Computed values

Compound  Case  Functional  Remark  Energy per unit length of a shear soliton (FK model) [eV/nm]  Tensile domain wall energy (Frenkel-Kontorova model) [eV/nm]  Tensile domain wall width (Frenkel-Kontorova model) [nm]
pair of identically oriented GaS monolayers undergoing interlayer slip from AbbA BccB to AbbA CaaC stacking  under -4% biaxial strain, stacking listed bottom to top, anions in uppercase  rev-vdW-DF2  not checked against measurements  0.670  1.124  8.15
a parallel bilayer of WSi2N4 sliding from AbBcBbA BcCaCcB to AbBcBbA CaAbAaC stacking  at +2% biaxial strain, sites lettered from the bottom, anions in capitals  optB86b-vdW  not checked against measurements  1.649  2.687  11.07